Calculated properties

Task: estimate the PBEsol on HSE06 geometries result for Cl on O's site next to Li on Ga's site in beta-Ga2O3 (space group C2/m) (charge 0, spin 1/2, on the Ga site with 4 O at a mean 1.84 Å and the O site with 3 Ga at a mean 1.91 Å, about C1 symmetry, nucleus: Ga with 6 O at 1.92 to 2.08 Å, 2.0 Å from the atom with the most spin).
Answer: ⁶⁹Ga quadrupole coupling constant 9.95 MHz and integrated spin magnetization in the atom's Voronoi volume -0.005 electrons

Q: What does HSE06 + one-dimensional multiphonon theory give for substitutional gallium on the zinc site adjacent to a missing zinc atom in zincite (zinc monoxide) (total spin moment of 1 μB in the 0 charge state and 0 μB in the -1 charge state) (remark: such values missed their lab check badly, and real capture can be far faster)?
A: The direct nonradiative multiphonon electron capture cross section at room temperature, initial charge state 0 is 8.2e-19 cm², the direct nonradiative multiphonon electron capture cross section at T = 150 K, initial charge state 0 is 1.9e-19 cm², the direct nonradiative multiphonon electron capture cross section at T = 450 K, initial charge state 0 is 2.2e-18 cm², the electron capture coefficient Cn at room temperature by direct multiphonon capture, initial charge state 0 is 1.9e-11 cm³/s and the thermal activation energy of σn near 300 K, electron capture at q = 0 is 0.07 eV.

Q: What does dielectric-dependent r²SCAN hybrid on r²SCAN geometries give for C_N at the perfect basal screw dislocation in AlN (aluminium nitride) (space group P63mc) (Burgers vector 1/3⟨11-20⟩, line along ⟨11-20⟩, core structure: shuffle set, in the middle of a six-membered ring, one defect per 12.4 Å of line) (remark: the same calculation in r2SCAN missed its lab check in Si)?
A: The defect–dislocation binding energy for q = -1, positive for attraction is 0.76 eV.

Task: estimate the DFT-r2SCAN result for substitutional rhenium on the tantalum site in tantalum nitride Ta5N6 (space group P63/mcm) (lowest-energy inequivalent site).
Answer: net Bader charge of rhenium 1.23 e, magnetic moment on the Re atom 0 μ_B, Ω_rel 0.1 Å³, shortest rhenium-nitrogen distance 2.18 Å and shortest rhenium-tantalum distance 2.74 Å

Task: estimate the HSE06 on r²SCAN+rVV10 geometries result for polar orthorhombic (Pca21) HfO2 with Y on 6.25% of the cation sites and compensating vacancies on 1.56% of the O sites ((111) film at +1% biaxial strain, one quasi-random Hf30Y2O63 cell, uniform polarization reversal with the polar and spacer layers swapping roles) (remark: not checked against measurements; may be too low, as this method's own top may lie elsewhere; another path to the same state is lower).
Answer: energy barrier to polarisation reversal, ΔEb 59.9 meV per formula unit

Task: estimate the DFT-r2SCAN result for rhodium diffusion by exchange with a vacancy in Ru-Ti compound RuTi (space group Pm-3m) (substituting for Ru, as a complex with a vacant Ru site) (remark: not checked against measurements; an upper bound; activation energies built on it missed their lab check).
Answer: 3D migration barrier 4.31 eV and highest transition-state energy among the impurity hops, referenced to the ground-state impurity–vacancy complex 4.13 eV

Task: estimate the r²SCAN+rVV10 result for F-covered α-quartz SiO2(0001) (9.7 F nm⁻²) with 1.4 HF nm⁻² adsorbed (1.44 nm² slab cell) (remark: a rebuilt layer, which a real surface needn't reach; from a provisional projection).
Answer: mean ICOHP for H-O pairs where the added H binds to 1 O -9.27 eV and avg. H-O bond order from ICOBI, added H on 1 O 0.81

Task: estimate the ωB97M-V//ωB97X-D3(BJ) result for the gas-phase oxidative addition Ru(Me-amd)2(CO) + HI → RuH(Me-amd)2I(CO) (Me-amd: N,N'-dimethylacetamidinate).
Answer: Eckart tunnelling factor κ at 100 °C for the highest TS 1, Eckart tunnelling factor κ at 200 °C for the highest TS 1, Eckart tunnelling factor κ at 300 °C for the highest TS 1 and Eckart tunnelling factor κ at 400 °C for the highest TS 1